{"formula": "Hf2IrGe2", "sg": "No. 12", "xc": "r2SCAN meta-GGA", "field gradient Vzz (Ir) [×10²¹ V/m²]": 12.6, "field gradient's asymmetry (Ir)": 0.95, "quadrupole coupling size (Ir) [MHz]": 249, "highest NQR line (Ir) [MHz]": 142}
{"formula": "Ta4Mo3Fe", "sg": "No. 47", "xc": "r2SCAN meta-GGA", "Neel temperature [K]": 205, "Curie Weiss temperature [K]": 224}
{"formula": "Y4Hf3O12", "sg": "No. 2", "case": "Nb_Hf, 2i position, fractional coordinates 0.49, 0.99, 0.75", "xc": "r²SCAN with HSE06 band edges", "transition level above valence band (+1/0) [eV]": 4.21, "transition level below conduction band (+1/0) [eV]": 1.91, "transition level above valence band (0/-1) [eV]": 5.00, "transition level below conduction band (0/-1) [eV]": 1.12, "transition level above valence band (-1/-2) [eV]": 5.34, "transition level below conduction band (-1/-2) [eV]": 0.77}
{"formula": "ZnGaAlF6", "sg": "No. 149", "xc": "r2SCAN meta-GGA", "rms displacement at 298 K (F, c) [Å]": 0.161, "rms displacement at 298 K (F, perpendicular to c) [Å]": 0.135}
{"formula": "BaLaAuSe3", "sg": "P21/m", "case": "197Au Mössbauer spectrum", "xc": "r²SCAN+rVV10", "quadrupole splitting (Au) [mm/s]": 1.18, "field gradient Vzz (Au) [×10²¹ V/m²]": 11.0, "field gradient's asymmetry (Au)": 0.21}
{"formula": "BaSrAu", "sg": "C2/m", "xc": "r²SCAN+rVV10", "net magnetic moment [μB/atom]": 0.00}
{"formula": "sulvanite-type Cu3VSe4(110)/monoclinic LaTaO4(100) junction", "xc": "r²SCAN+rVV10", "work of separation [J/m²]": 0.63, "interface dipole [eV]": 2.09}
{"formula": "V2CrGe6", "sg": "No. 21", "xc": "r2SCAN meta-GGA", "Curie temperature [K]": 295, "mean field temperature [K]": 391, "Curie Weiss temperature [K]": 391, "magnon bandwidth [meV]": 208}
{"formula": "tetragonal NbP(001)/wurtz-stannite Cu2MgSiSe4(110) junction", "xc": "r²SCAN+rVV10", "shortest distance across [Å]": 2.44, "interface dipole [eV]": -0.15}
{"formula": "Cs2Pt3Se4", "sg": "No. 69", "case": "hole-type charge carriers", "xc": "HSE06+SOC", "highest power factor over relaxation time (with a coefficient of at least 100 microvolt per K, 300 K) [×10¹⁰ W/(m K² s)]": 3.9}
{"formula": "CuAuAl2S4", "sg": "No. 121", "xc": "r2SCAN meta-GGA", "quadrupole coupling size (Au) [MHz]": 88.0, "highest NQR line (Au) [MHz]": 44.0}
{"formula": "Pd2PtSn4", "sg": "No. 12", "xc": "r2SCAN meta-GGA", "field gradient Vzz (Pt) [×10²¹ V/m²]": 14.7, "field gradient's asymmetry (Pt)": 0.43}